At the a learned potential, harmonic, on a structure that the potential relaxed and DFT didn't level, MnNb2O6 in P42/mnm shows a lowest Γ-point optical phonon frequency from a machine-learned potential (negative if imaginary) of -126 1/cm, an ω_max(Γ) (MLIP, no LO-TO splitting) of 873 1/cm, a lowest phonon frequency at cell-doubling wavevectors from a machine-learning potential (negative if imaginary) of -138 1/cm, an imaginary soft-mode frequency from an ML potential (most negative value, 0 if none) of -138 1/cm and a highest phonon wavenumber calculated with a machine-learning force field of 877 1/cm.
At the r²SCAN level, KTlCl4 (potassium thallium chloride) in P21/c shows a magnetic moment of 0.0 μB/atom.
According to r²SCAN, Sr3ZnPtO6 (strontium zinc platinum oxide) in R-3c has a decomposition energy per O2 released of 3.45 eV per molecule and a mass loss as O2 in the first decomposition step of 2.7 %.
According to PBE, the Lu-Ir-Sn compound LuIrSn in P-62m has a D_calc of 13.03 g cm⁻³, an energy relative to the most stable decomposition products of -107 meV per atom, a cohesion energy of 5.69 eV atom⁻¹ and an electronic density of states at the Fermi level N(EF) of 0.62 per eV per atom.